1. MgO3Zn2 [P3m1, #156], +0.75% biaxial strain in the (0001) plane ({111} of the parent cubic lattice): PBE a-axis length 3.295 Å, cell parameter along the c axis 7.933 Å
2. CaCuMgS3 [P-62m, #189]: PBE a-axis length 6.331 Å, cell parameter along the c axis 7.293 Å, ρ 2.940 g/cc, average nearest-neighbor distance 2.403 Å, average distance from Cu to its 3 nearest neighbors 2.231 Å